First-principles data

DFT (PBEsol) gives ZnCd5S6 (P3m1, trigonal) (-1% biaxial strain in the (0001) plane) a lowest optical phonon at the zone centre (negative if imaginary) of 26.12 cm⁻¹.
PET-MAD-S 1.6+D3(BJ) (machine-learned potential) gives half-Heusler PtHfGe a lowest optical phonon at the zone centre (negative if imaginary) of 170.9 cm⁻¹.
r2SCAN meta-GGA predicts that B11 AgZr (P4/nmm, tetragonal) (-1% biaxial strain in the (100) plane) has a lowest optical phonon at the zone centre (negative if imaginary) of 124.9 cm⁻¹.
PET-OMat-S (machine-learned potential) predicts that AuCdSn2 (P-3m1) has a lowest optical phonon at the zone centre (negative if imaginary) of 40.72 cm⁻¹.
DFT (PBEsol) predicts that ordered CuAl0.5Ga0.5O2 (P-3m1, trigonal) (at 3 GPa) has a lowest optical phonon at the zone centre (negative if imaginary) of 58.89 cm⁻¹.
PET-OMAD-S (machine-learned potential) gives AlHfC2 (P4/mmm, tetragonal) a lowest optical phonon at the zone centre (negative if imaginary) of 174.1 cm⁻¹.
PET-MAD-S 1.6 (machine-learned potential) predicts that Sn2Cu2AuAg3 (Pm, monoclinic) has a lowest optical phonon at the zone centre (negative if imaginary) of 26.25 cm⁻¹.
PET-OMAD-S (machine-learned potential) gives SC16 CuBr a lowest optical phonon at the zone centre (negative if imaginary) of 44.32 cm⁻¹.
DFT (PBEsol) gives B2 AlRu (-0.8% uniaxial strain along [001]) a lowest optical phonon at the zone centre (negative if imaginary) of 323.2 cm⁻¹.
DFT (PBEsol) predicts that beta-NaS (P6_3/mmc, hexagonal) has a lowest optical phonon at the zone centre (negative if imaginary) of 64.02 cm⁻¹.
PET-OMat-S (machine-learned potential) predicts that La2ZnTiO6 (P4/mmm) has a lowest optical phonon at the zone centre (negative if imaginary) of -156.0 cm⁻¹.
MACE-MPA-0 (machine-learned potential) predicts that ordered Zr3Si0.5Ge0.5O8 (C2, monoclinic) has a lowest optical phonon at the zone centre (negative if imaginary) of 88.03 cm⁻¹.
DFT (PBEsol) gives NbLiO3 (P2_1/c, monoclinic) a lowest optical phonon at the zone centre (negative if imaginary) of 71.69 cm⁻¹.
DFT (PBEsol) gives a free-standing 2D crystal of SnTiSe4 (-1.5% biaxial strain in its plane) a lowest optical phonon at the zone centre (negative if imaginary) of 23.09 cm⁻¹.
vdW-DF-C09 gives NiBr2 (R-3m) a lowest optical phonon at the zone centre (negative if imaginary) of 112.2 cm⁻¹.
DFT (PBEsol) predicts that MoRuSi (F-43m) has a lowest optical phonon at the zone centre (negative if imaginary) of 230.8 cm⁻¹.
PET-OMAD-S (machine-learned potential) predicts that ordered Al0.5In0.5Sb (P-4m2, tetragonal) (-0.75% uniaxial strain along [001]) has a lowest optical phonon at the zone centre (negative if imaginary) of 50.95 cm⁻¹.
DFT (PBEsol) gives NbNF (Cmmm, orthorhombic) a lowest optical phonon at the zone centre (negative if imaginary) of -71.87 cm⁻¹.
WC gives ordered In0.5Sc0.5N (P3m1, trigonal) a lowest optical phonon at the zone centre (negative if imaginary) of 121.8 cm⁻¹.
MACE-MPA-0 (machine-learned potential) gives PdCoPt (I4mm, tetragonal) a lowest optical phonon at the zone centre (negative if imaginary) of 102.9 cm⁻¹.
Vashishta (force field) predicts that InP (+2.4% biaxial strain in the (001) plane) has a lowest optical phonon at the zone centre (negative if imaginary) of 300.6 cm⁻¹.
DFT (PBE) gives TlGeBrI2 (Cm, monoclinic) a lowest optical phonon at the zone centre (negative if imaginary) of 12.55 cm⁻¹.
PET-OMat-S (machine-learned potential) gives Al2Ru (I4/mmm, tetragonal) (at 15 GPa) a lowest optical phonon at the zone centre (negative if imaginary) of 282.4 cm⁻¹.
PET-OMat-S (machine-learned potential) gives Pt12FeMn3 (P4/mmm, tetragonal) a lowest optical phonon at the zone centre (negative if imaginary) of 45.26 cm⁻¹.